* nitrided SiO$_{2}$ on the (0001) and (000-1) faces of 4H-SiC, O vacancy (charge +1; spin moment 1 μB; 5.4 Å into the amorphous SiO2 from the interface at the C face (000-1) of 4H-SiC; nearest its centre are Si at 2.4 Å, O at 2.4 Å and O at 2.4 Å) in a stack: PBEsol on HSE06 geometries (remark: atoms' shifts narrowly missed their lab check; one small model of the interface; the carrier is trapped on other atoms nearby) initial-state contribution to the defect-induced Si 2p binding-energy shift of an atom 2.4 Å from the defect's center 0.14 eV, initial-state O 1s core-electron binding energy shift (ΔCEBE) induced by the defect on one atom lying 2.4 Å from its centre, the lower in value of 2 classes at that radius 0.09 eV, change in O 1s binding energy on introducing the defect (initial-state model, single atom, higher in value of 2 kinds of site 2.4 Å from the defect centre) 0.60 eV, initial-state contribution to the defect-induced Si 2p binding-energy shift of an atom 2.5 Å from the defect's center 1.38 eV, initial-state O 1s core-electron binding energy shift (ΔCEBE) induced by the defect on one atom lying 2.5 Å from its centre, the lower in value of 2 classes at that radius 1.24 eV, change in O 1s binding energy on introducing the defect (initial-state model, single atom, higher in value of 2 kinds of site 2.5 Å from the defect centre) 1.36 eV
* SiO$_{2}$/strained-Si$_{0.75}$Ge$_{0.25}$(001) (in-plane lattice constant of Si), Ge vacancy (charge -1; spin moment 1 μB; 6.3 Å into the Si0.75Ge0.25 from the interface; nearest its centre are Si at 1.7 Å, Si at 2.0 Å and Ge at 2.0 Å) in a stack: PBEsol on HSE06 geometries (remark: atoms' shifts narrowly missed their lab check; one small model of the interface; the alloy is an ordered stand-in) defect-induced ΔE$_{B}$(Si 2p) (initial state, one atom 3.9 Å from the defect center, 3rd highest of 4 distinct values there) -0.41 eV, initial-state Si 2p CLS due to the defect, average of 2 atoms at r = 3.9 Å from the defect center, the 2nd highest of 4 sets at that distance -0.34 eV, defect-induced Si 2p BE shift without final-state effects (one atom 3.9 Å from the defect center, maximum signed value of the 4 site types there) -0.21 eV, initial-state contribution to the defect-induced Si 2p binding-energy shift of an atom 4.4 Å from the defect's center -0.30 eV